- Mg3Rh3Pb [No. 166]: r2SCAN density ρ 7.93 g cm⁻³, energy above the convex hull of competing phases -12 meV/atom, electronic density of states at the Fermi level N(EF) 0.15 per eV per atom
- zinc-blende AlSb: r²SCAN+rVV10 with independent particles and HSE06's gap, at long wavelengths long-wavelength birefringence in the independent-particle approximation 0.000, static refractive index in the independent-particle approximation 3.16 [experimental value: refractive index 3.4 (zincblende, at 785 nm)]
- Rb3Ga4AsBr12 [No. 197]: r²SCAN+rVV10 highest zone-centre vibrational wavenumber excluding the longitudinal-optical (LO) shift 272 1/cm, dominant Raman peak position (120–400 cm⁻¹ window) 155 1/cm, Raman scattering efficiency of the strongest peak in the 120–400 cm⁻¹ range 450.1 10⁻⁹ per cm and steradian, differential Raman cross-section per unit volume summed over all non-LO lines between 120 and 400 cm⁻¹ 565.7 10⁻⁹ per cm and steradian, Raman area ratio A_peak/A_total (strongest peak within 120–400 cm⁻¹ over full spectrum) 37 %
- Pd2CuHg [I4/mmm]: r2SCAN density ρ 12.85 g cm⁻³, cohesive energy per atom 3.30 eV/atom, electronic density of states at the Fermi level N(EF) 0.242 per eV per atom
- Ba2SeS [No. 166]: HSE06 calculated direct band gap 3.11 eV, density ρ 4.62 g cm⁻³, energy above the convex hull of competing phases 5 meV/atom
- TiP [No. 194]: r2SCAN formation energy -1.27 eV/atom [experimental value: TiP (hexagonal, P63/mmc): formation enthalpy -283 kJ/mol (298 K)]
- TlCuSnSe3 [No. 162], temperature: 300: Boltzmann equation in PET-MAD, on a structure that the potential relaxed and DFT didn't κC/(κP + κC) at room temperature (phonon BTE, ML potential) 23 %, 4-phonon scattering normalised by total scattering for heat-transporting modes at room temperature (phonon Boltzmann equation, MLFF) 15 %, MFP below which phonons contribute 50% of κ_lat at room temperature (ML potential, BTE) 4.4 nm
- Pd3Sb [No. 225]: r²SCAN, from the optical spectrum conduction-electron plasma energy 7.22 eV